DFT results

crystal	system	functional	remark	¹⁷O C_Q [MHz]	electric field gradient asymmetry parameter
In-Ga-Zn oxide (amorphous, 1:3:6 metal atomic ratio)	O atom (bonded to 2 Ga and 1 Zn; 3.32 Å from the defect) at an O vacancy (charge 0; the missing O was bonded to 1 In and 2 Zn; nearest metals Zn at 1.6 Å, Zn at 1.7 Å, In at 1.9 Å, Zn at 3.0 Å and Zn at 3.0 Å)	DFT (r2SCAN)	such values missed their lab check; a learned potential made the glass	5.21	0.78